Q: What does BEEF-vdW give for orthorhombic NbNiSi(001) (space group Pnma) (10.5 Å thick layer)?
A: The vacuum work function is 4.31 eV.

Task: estimate the rVV10 result for a free-standing 2D crystal of trigonal MnTe<sub>2</sub> (space group P-3m1) (2-layer slab).
Answer: mean nearest-neighbour distance 2.710 Å, thickness between the outermost atoms 9.521 Å and average interlayer spacing 6.357 Å

Q: What does LDA give for monoclinic ordered Ge<sub>1.5</sub>Si<sub>1.5</sub>N<sub>4</sub> (space group Cc)?
A: The average volume per atom is 11.1 Å3/atom.

Task: estimate the PBEsol result for a film with its surfaces parallel to the (11-20) planes of Y<sub>3</sub>C (thickness of about 7 Å, with substitution of the outermost Y by Sc).
Answer: average DOS within approximately ±0.2 eV of the Fermi level 1.056 states/eV per atom

Q: What does PBEsol give for a film with its surfaces parallel to the (110) planes of WIr<sub>3</sub>Co<sub>2</sub> (≈8-Å-thick layer with the outermost Co substituted by Ni, indices in the ordered crystal's lattice basis)?
A: The net spin moment is 0.27 μ_B/atom.

Q: What does SCAN+rVV10 give for a free-standing 2D crystal of triclinic KC<sub>2</sub>N<sub>5</sub>H<sub>4</sub>O<sub>6</sub> (space group P1) (2-layer slab) (remark: doubtful)?
A: The ionisation energy is 5.81 eV.

Task: estimate the PBEsol result for a neutral Br vacancy in BaBr2F8 (space group I-4) (44-atom cell, from the pure elements).
Answer: defect formation enthalpy ΔH<sub>f</sub> 5.24 eV

Q: What does PBEsol give for gallium incorporated on the zinc sublattice in tetragonal BaSr<sub>4</sub>Zn (space group P4/mmm) (1 out of 4) (remark: doubtful)?
A: The ΔE<sub>sub</sub> is -0.52 eV.

Q: What does r2SCAN give for monoclinic AgTeI(010) (space group C2/m) (10.5 Å thick layer)?
A: The surface energy σ is 0.35 J/m2.

Q: What does PET-OMat-S (machine-learned potential) give for tetragonal RuNi<sub>4</sub>(110) (space group I4/m) (11.9 Å thick layer)?
A: The surface energy σ is 2.40 J/m2.

Q: What does HSE06 give for tetragonal NiTa<sub>2</sub>O<sub>6</sub> (space group P4<sub>2</sub>/mnm)?
A: The cell length a is 4.730 Å, the unit-cell edge length c is 9.101 Å, the mass density is 8.426 g/cm^3, the mean nearest-neighbour distance is 1.984 Å and the minimum interatomic distance is 1.966 Å.
Experimentally, it has a = 4.722, c = 9.15 Å (trirutile).

Q: What does r2SCAN give for the (110) surface of FeCoNi4 (space group Pmm2) (6.0 Å film) (remark: doubtful)?
A: The electron spin polarization in an energy window around E<sub>F</sub> is -76.94 %.

Task: estimate the LDA result for a neutral vacant tungsten site in tetragonal Ta<sub>4</sub>WRu<sub>3</sub> (space group I4/mmm) (simulation box of 32 atoms).
Answer: average DOS within approximately ±0.4 eV of the Fermi level 0.827 states/eV per atom

Q: What does r2SCAN give for a neutral vacant tungsten site (site 1 of 2) in orthorhombic W<sub>2</sub>TiVO<sub>8</sub> (space group Imm2) (36 atoms per supercell, pure elements as reference) (remark: doubtful: the cells may be in different spin or electronic states, so their differences needn't come from the stated change)?
A: The defect formation enthalpy ΔH<sub>f</sub> is 0.01 eV.

Q: What does mTASK give for iridium incorporated on the platinum sublattice in cubic TiMnPtAl (space group F-43m) (1 out of 8) (remark: doubtful: the moment doesn't fit the electron count, so bands are partly filled on this k-mesh)?
A: The total magnetic moment per cell is 30.33 μB and the maximum atom-resolved spin moment is 4.311 μB.

Task: estimate the r2SCAN result for rhombohedral RuIrNi<sub>2</sub>Al<sub>4</sub>(11-20) (space group R-3m) (10.4 Å thick layer) (remark: doubtful).
Answer: average DOS within approximately ±0.2 eV of the Fermi level 0.436 states/eV per atom